Computed values

Q: What does r²SCAN+rVV10 give for GdW3(N3)24 (P3, no. 143) (remark: the magnetic order is undecided)?
A: The maximum local magnetic moment is 6.84 μB, the μ_0M is 0.10 T and the FM stabilisation energy against the most favourable competing order is 0.0 meV per magnetic atom.

Task: estimate the HSE result for BaAcSiO3N (Pnma, no. 62).
Answer: calculated E_g^dir 4.19 eV

Q: What does r²SCAN give for FeCo4Al (C2/m)?
A: The cell volume per atom is 11.4 Å³ per atom.

Task: estimate the r²SCAN result for the TlMg7Zn6Te7Se7(10-11) surface (R3, no. 146).
Answer: surface energy 0.53 J/m^2